{"compound": "Hf2MnCo3", "space_group": "R-3m", "method": "HSE06", "net moment [μB per atom]": 0.98}
{"compound": "Mn₂ZnO₆", "space_group": "P-31m, trigonal", "system": "(11-20) surface plane, 9.6 Å thick", "method": "HSE06", "net moment [μB per atom]": 0.44}
{"compound": "AgSnCrSe₃", "space_group": "Cmcm, orthorhombic", "system": "(010) surface plane, 14.4 Å thick", "method": "vdW-DF2", "net moment [μB per atom]": 0.50}
{"compound": "silver nickelate (AgNiO₂)", "space_group": "C2/m, monoclinic", "system": "(100) surface plane, 10.4 Å thick", "method": "r2SCAN", "net moment [μB per atom]": 0.25}
{"compound": "MnFeAs", "space_group": "P-62m, hexagonal", "system": "(10-10) surface plane, 5.4 Å thick", "method": "HISS", "net moment [μB per atom]": 2.23}
{"compound": "Mn₂SnF₆", "space_group": "P-31m, trigonal", "system": "(11-20) surface plane, 8.3 Å thick", "method": "PBEsol", "net moment [μB per atom]": 1.11}
{"compound": "Hf₃VSe₆Te₂", "space_group": "Pm, monoclinic", "system": "nanosheet, 1-layer", "method": "r2SCAN+D3(BJ)", "net moment [μB per atom]": 0.11}
{"compound": "ScU₃Re₈", "space_group": "P3m1, trigonal", "method": "LDA", "net moment [μB per atom]": 0.08}
{"compound": "PuPt", "space_group": "Cmcm", "system": "(001) surface, 17.0 Å film", "method": "PBEsol", "net moment [μB per atom]": 2.71}
{"compound": "Rb₂ReI₆", "space_group": "Fm-3m, cubic", "system": "(111) surface plane, 6.5 Å thick", "method": "r2SCAN", "remark": "not the ground state", "net moment [μB per atom]": 0.33}
{"compound": "ScTa₄Fe₅", "space_group": "P4/mmm, tetragonal", "system": "(110) surface plane, 4.3 Å thick", "method": "HSE06", "net moment [μB per atom]": 0.57}
{"compound": "Fe2Pt3Al", "space_group": "Cmmm", "method": "HSE06", "net moment [μB per atom]": 1.19}